* rock-salt TiC (Fm-3m), Ge substituting for Ti, 1 in 16: rev-vdW-DF2 (remark: doubtful: it includes the strain energy of another functional's geometry) ΔE_sub 6.32 eV
* SnPt₂Se₆, point defect Pb(Sn) in a sheet, 1 in 4: vdW-DF-cx (remark: doubtful: it includes the strain energy of another functional's geometry) ΔE_sub 0.95 eV